{"compound": "hcp iron", "system": "uniaxial [11-20] strain of -3%", "method": "EAM (force field)", "lowest optical phonon frequency at Γ (imaginary shown as negative) [cm^-1]": 78.17}